MgCd2Sb6 (F222), temperature: 600, bands: hse06, carriers: electrons, doping: 19 by strained cells' stresses (r2SCAN+rVV10) -> longitudinal modulus, as AMSET was given it 56 GPa
SnGeO3 (R-3), temperature: 300, carriers: holes, doping: 19 by strained cells' stresses (r2SCAN+rVV10) -> longitudinal modulus, as AMSET was given it 93 GPa